| Formula | Symmetry | System | Functional | Remark | E_form [eV atom⁻¹] |
|---|---|---|---|---|---|
| Na₂SeO | P31m | - | GGA-PBEsol | doubtful: it includes the strain energy of another functional's geometry | -0.95 |
| Ge₅SiN₈ | I4̄ | - | LAK | doubtful: it includes the strain energy of another functional's geometry | -0.27 |
| NiRu₂Ir | P6̄m2 | - | GGA-PBE | - | 0.07 |
| NbSiC₂ | P3m1 | - | PET-OMat-S (machine-learned potential) | - | 0.06 |
| Sn₂SiC | Cm | - | PET-OMAD-S (machine-learned potential) | - | 0.55 |
| VTiZrN₃ | P3̄m1 | P3̄m1 configuration, 33% heteroatomic pairs | GGA-PBE | - | -1.41 |
| GeSi₄C₅ | R3m | - | rev-vdW-DF2 | doubtful: it includes the strain energy of another functional's geometry | -0.13 |
| AgMn₂F₆ | P321 | - | PBE+U | - | -2.46 |